| compound | space group | theory | result |
|---|---|---|---|
| Ag$_{2}$PbPuBr$_{8}$ | P$\bar{1}$ | r²SCAN+U | saturation magnetization 0.12 T |
| SrAg$_{2}$AuBr$_{8}$ | P2/m | r²SCAN+rVV10 | saturation magnetization 0.032 T; spin polarisation at the Fermi level -55 % |
| Na$_{3}$PuBr$_{6}$ | R3 | r²SCAN+U | saturation magnetization 0.18 T |
| La12Co6Ni | Im-3 | r2SCAN | saturation magnetization 0.020 T; spin polarisation at the Fermi level 0.0 % |
| Ba$_{3}$InTi$_{2}$O$_{9}$ | P$\bar{3}$m1 | r2SCAN | saturation magnetization 0.057 T; spin polarisation at the Fermi level -98 % |
| Ti3CrCo2 | P4/mmm | r2SCAN | saturation magnetization 0.023 T; spin polarisation at the Fermi level 70 % |
| Fe6Ge2P | P-62m | r2SCAN | saturation magnetization 1.37 T; spin polarisation at the Fermi level -35 % |
| K4AtO6 | R-3c | r2SCAN | saturation magnetization 0.057 T; spin polarisation at the Fermi level -100 % |
| TiTaCo | Fmmm | r2SCAN | saturation magnetization 0.052 T; spin polarisation at the Fermi level -10 % |
| CaPdAsO6 | P312 | r2SCAN | saturation magnetization 0.11 T; spin polarisation at the Fermi level -100 % |
| Ag$_{3}$InF$_{7}$ | Cm | r2SCAN | saturation magnetization 0.074 T; spin polarisation at the Fermi level -100 % |
| YMgNi$_{17}$ | R3m | r2SCAN | saturation magnetization 0.49 T; spin polarisation at the Fermi level -67 % |